Ta2Pt9Ni (P4/mmm)
functional: HISS
density of states within about 0.4 eV of the Fermi energy: 0.267 states/eV per atom
spin polarization near EF: -28.12 %
maximum site-projected spin moment: 0.992 Bohr magnetons

Ti4NbW3Cu4 (P-1)
functional: HSE06
density of states within about 0.4 eV of the Fermi energy: 0.513 states/eV per atom

AlC4O2F2 (P-1)
functional: PBEsol
density of states within about 0.4 eV of the Fermi energy: 0.143 states/eV per atom

W2MoReSe8 (Imm2), biaxial ε∥ = +2%, (010) plane
functional: r2SCAN+D3(BJ)
density of states within about 0.4 eV of the Fermi energy: 0.248 states/eV per atom
E_strained − E_unstrained: 8.537 meV per atom
average of the two in-plane principal stresses (tension taken as positive): 3.206 GPa

Nb7Co6 (R-3m), +2% uniaxial strain along [1-100], other dimensions held
functional: r²SCAN
density of states within about 0.4 eV of the Fermi energy: 1.028 states/eV per atom
E_strained − E_unstrained: 5.911 meV per atom
tension-positive uniaxial stress: 7.201 GPa

Nb2FeNi9 (P4/mmm)
functional: r²SCAN
density of states within about 0.4 eV of the Fermi energy: 1.039 states/eV per atom
spin polarization near EF: -15.84 %
maximum site-projected spin moment: 3.313 Bohr magnetons

Ta2OsIr2NiZn2 (C2)
functional: BEEF-vdW
density of states within about 0.4 eV of the Fermi energy: 0.435 states/eV per atom

K2VCl3F (Immm), AFM stacking of FM (001) layers
functional: PBEsol
density of states within about 0.4 eV of the Fermi energy: 0.261 states/eV per atom
maximum site-projected spin moment: 2.109 Bohr magnetons
energy relative to the ferromagnetically initialized configuration: -1.26 meV per V atom

SrIrRhO6 (P-31c)
functional: r²SCAN
density of states within about 0.4 eV of the Fermi energy: 0.532 states/eV per atom
spin polarization near EF: 24.32 %
maximum site-projected spin moment: 1.001 Bohr magnetons
relative energy vs. P312 ordering: -0.044 meV per atom

NbW3Se7Te (P3m1)
functional: LDA
density of states within about 0.4 eV of the Fermi energy: 0.270 states/eV per atom

PbCu2O3 (Pmmn)
functional: HSE06
density of states within about 0.4 eV of the Fermi energy: 0.198 states/eV per atom

In5GaSe8 (I-4)
functional: PBEsol
density of states within about 0.4 eV of the Fermi energy: 0.254 states/eV per atom